DFT results

Formula & Symmetry & measured & Functional & Result \\
\hline
double perovskite Sr$_{2}$ScTaO$_{6}$ & P2$_{1}$/c, #14 & - & r2SCAN & volume 13 Å³/atom \\
triclinic Tl$_{4}$Cu$_{2}$Fe$_{4}$O$_{9}$ & P$\bar{1}$, #2 & - & r2SCAN+rVV10 & volume 16 Å³/atom \\
rhombohedral CaUO$_{4}$ & - & density 7.45 g/cm³ & r2SCAN+rVV10 & density 7.52 g/cm³; energy above competing phases -144 meV/atom; cohesive energy 6.79 eV/atom \\
tetragonal PrMg$_{3}$Zn$_{4}$ & P4/mmm, #123 & - & r2SCAN & density 5.04 g/cm³; states at Fermi level 0.371 per eV per atom \\